Simulation summary

## Si$_{3}$Ge (space group P-4m2) with 12.5% of the Ge atoms replaced by Te (1.5×10²¹ cm⁻³), chemically ordered alloy, periodic neutral impurities, r2SCAN lattice of the undoped host, spin-orbit coupling neglected
HSE06 on r2SCAN geometries results
remark: not checked against measurements
energy of the conduction valley at 0.33 of the way from Γ to Z relative to the band edge (undoped host): 0.180 eV
change on doping in the energy of the conduction valley at 0.33 of the way from Γ to Z relative to the band edge: 0.261 eV

## Si3Ge (P-4m2) with P on 1.56% of the Ge sites (1.9×10²⁰ cm⁻³), ordered alloy, periodic array of neutral dopants, at the undoped r2SCAN lattice, no spin-orbit coupling
r²SCAN results
remark: not checked against measurements
energy of the conduction valley at 0.33 of the way from Γ to Z relative to the band edge (undoped host): 0.189 eV
change on doping in the energy of the conduction valley at 0.33 of the way from Γ to Z relative to the band edge: 0.009 eV

## Sb-doped Si$_{3}$Ge (P-4m2, 6.25% of Ge sites substituted, 7.5×10²⁰ cm⁻³), chemically ordered alloy, periodic neutral impurities, r2SCAN lattice of the undoped host, spin-orbit coupling neglected
r²SCAN results
remark: not checked against measurements
energy of the conduction valley at 0.33 of the way from Γ to Z relative to the band edge (undoped host): 0.189 eV
change on doping in the energy of the conduction valley at 0.33 of the way from Γ to Z relative to the band edge: 0.051 eV

## Si$_{3}$Ge (space group P-4m2) with 4.17% of the Si atoms replaced by Al (1.5×10²¹ cm⁻³), ordered alloy, periodic array of neutral dopants, site beside 2 Si and 2 Ge, at the undoped r2SCAN lattice, site symmetry mm2, no spin-orbit coupling
LAK on r2SCAN geometries results
remark: not checked against measurements; another form is close in energy, and other methods may prefer it
energy of the conduction valley at 0.33 of the way from Γ to Z relative to the band edge (undoped host): 0.156 eV
change on doping in the energy of the conduction valley at 0.33 of the way from Γ to Z relative to the band edge: 0.008 eV

## Ga-doped Si$_{3}$Ge (P-4m2, 6.25% of Ge sites substituted, 7.5×10²⁰ cm⁻³), chemically ordered alloy, periodic neutral impurities, r2SCAN lattice of the undoped host, spin-orbit coupling neglected
r²SCAN results
remark: not checked against measurements
energy of the conduction valley at 0.33 of the way from Γ to Z relative to the band edge (undoped host): 0.189 eV
change on doping in the energy of the conduction valley at 0.33 of the way from Γ to Z relative to the band edge: -0.013 eV

## Si3Ge (P-4m2) with Bi on 2.08% of the Si sites (7.5×10²⁰ cm⁻³), ordered alloy, periodic array of neutral dopants, site beside 2 Si and 2 Ge, at the undoped r2SCAN lattice, site symmetry mm2, no spin-orbit coupling
LAK on r2SCAN geometries results
remark: not checked against measurements; another form is close in energy, and other methods may prefer it
energy of the conduction valley at 0.33 of the way from Γ to Z relative to the band edge (undoped host): 0.156 eV
change on doping in the energy of the conduction valley at 0.33 of the way from Γ to Z relative to the band edge: -0.058 eV

## Si$_{3}$Ge (space group P-4m2) with 4.17% of the Si atoms replaced by Bi (1.5×10²¹ cm⁻³), ordered alloy, periodic array of neutral dopants, site beside 2 Si and 2 Ge, at the undoped r2SCAN lattice, site symmetry mm2, no spin-orbit coupling
LAK on r2SCAN geometries results
remark: not checked against measurements; another form is close in energy, and other methods may prefer it
energy of the conduction valley at 0.33 of the way from Γ to Z relative to the band edge (undoped host): 0.156 eV
change on doping in the energy of the conduction valley at 0.33 of the way from Γ to Z relative to the band edge: -0.095 eV

## Si$_{3}$Ge (space group P-4m2) with 12.5% of the Ge atoms replaced by Al (1.5×10²¹ cm⁻³), chemically ordered alloy, periodic neutral impurities, r2SCAN lattice of the undoped host, spin-orbit coupling neglected
r²SCAN results
remark: not checked against measurements
energy of the conduction valley at 0.33 of the way from Γ to Z relative to the band edge (undoped host): 0.189 eV
change on doping in the energy of the conduction valley at 0.33 of the way from Γ to Z relative to the band edge: -0.040 eV

## Si$_{3}$Ge (P-4m2) doped to a level of 2.5×10²⁰/cm³ by replacing 2.08% of its Ge with P, chemically ordered alloy, periodic neutral impurities, r2SCAN lattice of the undoped host, spin-orbit coupling neglected
LAK on r2SCAN geometries results
remark: not checked against measurements
energy of the conduction valley at 0.33 of the way from Γ to Z relative to the band edge (undoped host): 0.156 eV
change on doping in the energy of the conduction valley at 0.33 of the way from Γ to Z relative to the band edge: 0.001 eV

## As-doped Si$_{3}$Ge (P-4m2, 2.08% of Ge sites substituted, 2.5×10²⁰ cm⁻³), chemically ordered alloy, periodic neutral impurities, r2SCAN lattice of the undoped host, spin-orbit coupling neglected
LAK on r2SCAN geometries results
remark: not checked against measurements
energy of the conduction valley at 0.33 of the way from Γ to Z relative to the band edge (undoped host): 0.156 eV
change on doping in the energy of the conduction valley at 0.33 of the way from Γ to Z relative to the band edge: 0.021 eV

## Si$_{3}$Ge (space group P-4m2) with 4.17% of the Si atoms replaced by Sn (1.5×10²¹ cm⁻³), ordered alloy, periodic array of neutral dopants, site beside 2 Si and 2 Ge, at the undoped r2SCAN lattice, site symmetry mm2, no spin-orbit coupling
TASK on r2SCAN geometries results
remark: not checked against measurements; another form is close in energy, and other methods may prefer it
energy of the conduction valley at 0.33 of the way from Γ to Z relative to the band edge (undoped host): 0.254 eV
change on doping in the energy of the conduction valley at 0.33 of the way from Γ to Z relative to the band edge: 0.001 eV

## As-doped Si$_{3}$Ge (P-4m2, 6.25% of Ge sites substituted, 7.5×10²⁰ cm⁻³), chemically ordered alloy, periodic neutral impurities, r2SCAN lattice of the undoped host, spin-orbit coupling neglected
LAK on r2SCAN geometries results
remark: not checked against measurements
energy of the conduction valley at 0.33 of the way from Γ to Z relative to the band edge (undoped host): 0.156 eV
change on doping in the energy of the conduction valley at 0.33 of the way from Γ to Z relative to the band edge: 0.048 eV